Computed values

bare Mo(110) surface, reaction MoCl5 → MoCl4* + Cl* at a full inhibitor layer of 2,2,6,6-tetramethyl-3,5-heptanedione (enol) (bound by Hthd → C11H19O2* + ½ H2; 1.3 per nm²), 1.54 nm² slab cell, gas phase at 10 Pa
functional: transition-state theory on optB88-vdW//r2SCAN+rVV10
remark: not checked against measurements; an upper limit; with estimated vibrations
log10 of the reactive sticking probability at 400 °C: 0.0

W native oxide, modeled as a-WO3 with 4.1 OH/nm², reaction Mo(C6H6)2 → Mo(C6H6)* + C6H6, 1.46 nm² slab cell, gas phase at 10 Pa
functional: transition-state theory on rev-vdW-DF2//r2SCAN+rVV10
remark: this method missed its lab check on sticking probabilities; a lower path may exist; a structure isn't fully relaxed; an upper limit; from a constrained structure, not a true saddle; may be too low, as electrons probably enter the slab's coarsely sampled conduction band; one patch of a glass that a learned potential made; with estimated vibrations
log10 of the reactive sticking probability at 250 °C: -3.8

gas-phase reaction Ru(C2H5)Cp(CO)2 + cyclo[OSiH2OSiH2OSiH2OSiH2] → Ru(OSiH2OSiH2OSiH2OSiH2CH2CH3)Cp(CO)2, second reactant: a molecular model of a siloxane ring of four Si; surface modeled: silica
functional: transition-state theory with Eckart tunneling on ωB97M-V//ωB97X-D3(BJ)
remark: not checked against measurements; part of the path wasn't followed, so the barrier may be higher
log10 of the per-collision reaction probability at 100 °C in the high-pressure limit: -39.4
log10 of the per-collision reaction probability at 200 °C in the high-pressure limit: -32.6
log10 of the per-collision reaction probability at 300 °C in the high-pressure limit: -28.1
log10 of the per-collision reaction probability at 400 °C in the high-pressure limit: -25.0

homogeneous gas reaction in which IrCl(CO)2 oxidatively adds H2 to afford IrH2Cl(CO)2
functional: transition-state theory with Eckart tunneling on ωB97M-V//ωB97X-D3(BJ)
remark: this method missed its lab check on rates; overstated, as the saddle lies below the reactants; may be far slower at low pressure
log10 of the per-collision reaction probability at 100 °C in the high-pressure limit: 0.0
log10 of the per-collision reaction probability at 200 °C in the high-pressure limit: -0.2
log10 of the per-collision reaction probability at 300 °C in the high-pressure limit: -0.5
log10 of the per-collision reaction probability at 400 °C in the high-pressure limit: -0.8

bare W(110) surface, reaction [CH3S]* + MoCl5 → Cl* + [CH3S]MoCl4 at a full inhibitor layer of methanethiol (bound by MeSH → CH3S* + ½ H2; 8.1 per nm²), less one molecule per cell,, 1.48 nm² slab cell, gas phase at 10 Pa
functional: transition-state theory on rev-vdW-DF2//r2SCAN+rVV10
remark: not checked against measurements; each molecule is taken to wait as the bound ion; from a constrained structure, not a true saddle; the products lie above the transition state; the reference layer relaxed to a lower form; with estimated vibrations
log10 of the reactive sticking probability at 400 °C: -2.7

gas-phase oxidative addition Pt(CH3)2(cod) + SiH4 → PtH(SiH3)(CH3)2(cod), cod: 1,5-cyclooctadiene
functional: transition-state theory with Eckart tunneling on ωB97M-V//ωB97X-D3(BJ)
remark: this method missed its lab check on rates; may be far slower at low pressure
log10 of the per-collision reaction probability at 100 °C in the high-pressure limit: -13.5
log10 of the per-collision reaction probability at 200 °C in the high-pressure limit: -11.6
log10 of the per-collision reaction probability at 300 °C in the high-pressure limit: -10.4
log10 of the per-collision reaction probability at 400 °C in the high-pressure limit: -9.5

clean TiN(100), reaction [C6H13S]* + Ru(tmm)(CO)3 → [C6H13S]Ru(tmm)(CO)2* + CO (Ru(tmm)(CO)3 = tricarbonyl(trimethylenemethane)ruthenium) at a full inhibitor layer of hexanethiol (bound by HexSH → C6H13S* + ½ H2; 5.6 per nm²), 1.78 nm² slab cell, gas phase at 10 Pa
functional: transition-state theory on rev-vdW-DF2//r2SCAN+rVV10
remark: not checked against measurements; from a constrained structure, not a true saddle; with estimated vibrations
log10 of the reactive sticking probability at 250 °C: -71.2

methylated amorphous SiO2 (a model of SiOCH), with 2.8 Si-CH3 and 1.4 OH per nm², reaction [C4H9O3P]H* + HfCl4 → [C4H9O3P]HfCl3* + HCl at a full inhibitor layer of butylphosphonic acid (bound by BuPO3H2 + OH* → PC4H10O3* + H2O; 0.7 per nm²), 1.45 nm² cell, gas at 10 Pa
functional: transition-state theory on ωB97M-V//r2SCAN+rVV10
remark: not checked against measurements; no saddle was found; one patch of a glass that a learned potential made; the products lie above the transition state; the slab may have a lower form; with estimated vibrations
log10 of the reactive sticking probability at 250 °C: 0.0

homogeneous gas-phase silylation step RhH(CO)4 + Si2H6 → Rh(SiH3)(CO)4 + SiH4
functional: transition-state theory with Eckart tunneling on ωB97M-V//ωB97X-D3(BJ)
remark: not checked against measurements
log10 of the per-collision reaction probability at 100 °C in the high-pressure limit: -35.5
log10 of the per-collision reaction probability at 200 °C in the high-pressure limit: -29.1
log10 of the per-collision reaction probability at 300 °C in the high-pressure limit: -24.9
log10 of the per-collision reaction probability at 400 °C in the high-pressure limit: -22.0

gas-phase reaction MoOF4 + SiF(OH)(OSiH3)2 → Mo(OSiF(OSiH3)2)(OH)F4, second reactant: a molecular model of a silanol beside a fluoride; surface modeled: silica
functional: transition-state theory with Eckart tunneling on ωB97M-V//ωB97X-D3(BJ)
remark: not checked against measurements
log10 of the per-collision reaction probability at 100 °C in the high-pressure limit: -19.2
log10 of the per-collision reaction probability at 200 °C in the high-pressure limit: -16.8
log10 of the per-collision reaction probability at 300 °C in the high-pressure limit: -15.2
log10 of the per-collision reaction probability at 400 °C in the high-pressure limit: -14.0

amorphous Al2O3 with 7.2 OH per 100 Å² of surface, reaction [C4H9O3P]H* + Mo(NtBu)2(NMe2)2 → [C4H9O3P]Mo(NtBu)2(NMe2)* + HNMe2 (Mo(NtBu)2(NMe2)2 = bis(tert-butylimido)bis(dimethylamido)molybdenum) at a full inhibitor layer of butylphosphonic acid (bound by BuPO3H2 + OH* → PC4H10O3* + H2O; 5.4 per nm²), less one molecule per cell,, 1.11 nm² slab cell, gas phase at 10 Pa
functional: transition-state theory on r2SCAN+rVV10
remark: not checked against measurements; an upper limit; one patch of a glass that a learned potential made; the reference layer relaxed to a lower form; the slab has a lower form; with estimated vibrations
log10 of the reactive sticking probability at 250 °C: 0.0

Zn(C2H5)2 + HN(CH3)2 → Zn(N(CH3)2)(C2H5) + C2H6 (protonolysis, gas phase)
functional: transition-state theory with Eckart tunneling on ωB97M-V//ωB97X-D3(BJ)
remark: this method missed its lab check on rates
log10 of the per-collision reaction probability at 100 °C in the high-pressure limit: -17.7
log10 of the per-collision reaction probability at 200 °C in the high-pressure limit: -15.4
log10 of the per-collision reaction probability at 300 °C in the high-pressure limit: -13.7
log10 of the per-collision reaction probability at 400 °C in the high-pressure limit: -12.5